Simulation summary

Within PBE0-D3(BJ), the gas-phase reaction Zr(MeCp)F3 → Zr(MeCp)F2 + F (remark: not checked against measurements) is found to have a BDE_298 of 611.8 kJ mol⁻¹ and a reaction entropy at 298 K and 1 bar of 146 J/(mol K).
Within r2SCAN+rVV10 with HSE06 band edges, Si on B's site in h-BN in P63/mmc (in the growth that favours it most, with chemical potentials relative to the elements of 0 eV for Si and -0.47 eV for B) (remark: not converged with the cell's size; not checked against measurements) is found to have a defect formation energy at the valence band maximum (q = +1) of -0.38 eV, a defect formation energy at the valence band maximum (q = 0) of 3.17 eV, a defect formation energy at the valence band maximum (q = -1) of 6.86 eV and an energy of defect formation with the Fermi level at the gap centre of 2.37 eV.
the reaction Sc(CH3CH(CH2)CH3)Cl2* → Sc(CH3C(CH2)CH3)Cl2* + H* on Al/Sc-terminated Al3Sc(111) was studied in RPBE//rev-vdW-DF2 (remark: the barrier may be too low, as DFT didn't follow the whole path), where its forward barrier E<sub>a</sub>,fwd, referenced to the adsorbed reactant equals 0.66 eV.
A Ga atom (neighbours O at 1.88, 1.92, 1.96 and 1.97 Å; H at 1.86 Å; nearest metal In at 3.01 Å; 1.86 Å from the defect) at an O vacancy holding one H (charge +1; as H on metal; the missing O was bonded to 3 In and 1 Ga; nearest metals Ga at 2.0 Å, In at 2.3 Å, In at 2.4 Å, In at 2.5 Å and In at 2.9 Å) in amorphous In-Ga-Zn oxide (In:Ga:Zn = 3:1:1) was studied in r2SCAN (remark: such values missed their lab check; a learned potential made the glass; the sign means little, as η is near 1), where its NQCC C_Q for Ga-71 equals -13.8 MHz and its η<sub>Q</sub> equals 0.94.
the Σ5 (310)[001] symmetric tilt grain boundary in β-Sn was studied in PBEsol (remark: not checked against measurements; a lower structure may exist; the work of separation may be too high; may not be converged; may depend on the cell's size; the boundary is a wide layer), where its interfacial work of separation equals 0.94 J/m2.
Within B2GP-PLYP-D3(BJ)//ωB97X-D3(BJ), the gas-phase dissociative ionization e⁻ + ZnMe(tBu) → ZnMe + tBu⁺ + 2 e⁻ (remark: not checked against measurements) is found to have a 0 K thermochemical limit for the reaction of 9.24 eV.
Within r2SCAN+rVV10, one Ar atom in amorphous Ta2O5 (at one cell's lowest site, centred 2.35 Å from the nearest atom of the undisturbed glass, closest contact Ar to O 2.63 Å, at rest) (remark: a learned potential made the glass) is found to have a highest harmonic frequency of the guest (host atoms fixed) of 210 cm-1, an ω<sub>harm</sub> of the guest (2nd highest mode, fixed host) of 170 cm-1 and a guest harm. vib. freq. (3rd highest, glass fixed) of 120 cm-1.
An In atom (neighbours O at 2.09, 2.11, 2.13, 2.21 and 2.32 Å; nearest metal In at 2.99 Å; 1.93 Å from the defect) at an O vacancy holding one H (charge 0; as H on metal; the missing O was bonded to 2 In, 1 Ga and 1 Zn; nearest metals In at 1.9 Å, In at 2.0 Å, In at 2.6 Å, In at 2.8 Å and Ga at 3.4 Å) in amorphous mixed oxide of indium, gallium and zinc in the atomic proportions 2:3:1 was studied in r2SCAN (remark: a learned potential made the glass; this form is never the stable one in HSE06), where its atomic s spin population ρ<sub>s</sub> in the PAW sphere equals 0.028 electrons, its l = 1 projected spin population in the atom's PAW augmentation sphere equals 0.036 electrons and its spin-up minus spin-down d occupation in the atom's PAW sphere equals 0.011 electrons.
the gas-phase ion-pair formation e⁻ + SiBr(NMe2) → SiBr⁺ + NMe2⁻ + e⁻ was studied in ωB97M-V//ωB97X-D3(BJ) (remark: not checked against measurements), where its 0 K thermochemical limit for the reaction equals 10.67 eV.
gaseous In(NCO)3⁺ (doublet, cation of: tris(isocyanato)indium) was studied in ωB97X-D3(BJ), where its shortest In–N bond length (central atom to ligand) equals 1.938 Å, its longest center-to-ligand In–N distance equals 2.261 Å, its smallest angle between two In–N bonds at the same In atom equals 96 degrees and its max. bond angle N-In-N equals 167 degrees.
Within ωB97M-V//r2SCAN+rVV10, HfI<sub>4</sub> on OH-terminated 4H-SiC(0001), all top-layer Si dangling bonds capped by OH (coverage 1.02 per nm², intact) (remark: not checked against measurements; an idealized termination) is found to have an electronic adsorption energy ΔE<sub>ads</sub>, exothermic negative of -1.11 eV.
HfOsP in P-62m, no. 189 (r2SCAN structure) was studied in r2SCAN + Boltzmann transport with a constant mean free path (remark: this method missed its lab check; a component's sign depends on the scattering that is assumed; so anisotropic that a polycrystal's value can lie far from the mean), where its 295 K ordinary Hall coeff. (low field, B along a, − for electrons, + for holes) equals 1.07 ×10⁻¹⁰ m³/C, its low-field ordinary Hall coeff. (295 K, B ∥ c, n-type negative) equals 15.8 ×10⁻¹⁰ m³/C and its ordinary ⟨R<sub>H</sub>⟩ (295 K, B → 0, orientation average) equals 5.99 ×10⁻¹⁰ m³/C.
a free-standing (001) film of 6 cation layers cut from anatase (I41/amd) TiO2 (2×2 cell, with 6 H2O taken up on each face per 57 Å² cell) was studied in r2SCAN+rVV10 (remark: not checked against measurements; some molecules are loosely bound and turn easily; sensitive to the arrangement of H), where its vacuum-level difference ΔE<sub>vac</sub> between the two sides (absolute value) equals 0.07 eV and its IE shift vs. bare film (from bulk E<sub>v</sub>, avg. of both faces) equals -0.92 eV.
the gas-phase reaction SnMe3(NMe2) → SnMe3 + NMe2 was studied in a collision-limit estimate on ωB97M-V//PBE0-D3(BJ) (remark: not checked against measurements), where its upper bound on log10(k∞/s⁻¹) at 200 °C equals -9.9, its upper bound on log10(k∞/s⁻¹) at 300 °C equals -4.8 and its upper bound on log10(k∞/s⁻¹) at 400 °C equals -1.3.
The etch step *TiF + *F → TiF2(g) (the Ti is an adatom, and takes F from the terrace) on Ti(0001) with a terrace F coverage of 7.6 nm⁻² (1.19 nm² cell) was studied in rev-vdW-DF2//r2SCAN+rVV10 (remark: not checked against measurements; its electronic state is in doubt; r2SCAN+rVV10's magnetism here may be an artefact; the initial surface has a lower form), where its ΔE<sub>rxn</sub> (to adsorbed products) equals 0.22 eV and its energy change to the adsorbed product in its lowest-energy binding mode found equals 0.03 eV.
Within r2SCAN, the Zr-F pair (Zr<sub>Si</sub>–F<sub>O</sub>) in α-quartz silica in P3<sub>2</sub>21, no. 154 (charge +1) is found to have a net Bader charge of one oxygen atom located 3.8 Å from the centre of the defect of -1.62 e, a net Bader charge of one oxygen atom located 3.9 Å from the centre of the defect of -1.61 e, a mean Bader charge per atom for 2 O atoms lying 4.2 Å from the defect center of -1.62 e, a net Bader charge of one silicon atom located 4.5 Å from the centre of the defect of 3.22 e, a net Bader charge of one silicon atom located 4.6 Å from the centre of the defect of 3.22 e and a net Bader charge of one silicon atom located 4.7 Å from the centre of the defect of 3.23 e.